Simulation summary

Crystal; Symmetry; Case; Functional; Result
monoclinic Sc₅Sb₄S; C2/m, #12; -; r2SCAN meta-GGA; "crystallographic density Dx 5.18 g cm⁻³; energy relative to the most stable decomposition products 42 meV atom⁻¹; atomization energy per atom 4.61 eV/atom; DOS(EF) 0.27 per eV per atom"
rhombohedral ZnGaAsS; R3m, #160; -; r2SCAN meta-GGA; average volume per atom 21.3 A^3/atom
tetragonal LaCdSbO; P4/nmm, #129; -; Boltzmann equation in r2SCAN; "relative coherence contribution to the lattice thermal conductivity at room temperature (BTE, r2SCAN) 5.16 %; κL,max/κL,min at room temperature (r2SCAN, BTE) 1.61; lattice thermal conductivity along the least conductive direction at room temperature (BTE, r2SCAN) 1.70 W/(m·K); average phonon linewidth-to-frequency ratio at room temperature from the Boltzmann transport equation with r2SCAN 3.97 %; mean phonon thermal conductivity at room temperature calculated with the r2SCAN functional 2.39 W/(m·K)"
rhombohedral CsInI₂; R-3m, #166; temperature: 600, bands: hse06, carriers: electrons, doping: 19; perturbation theory (r2SCAN); optical dielectric constant (AMSET input) 3.9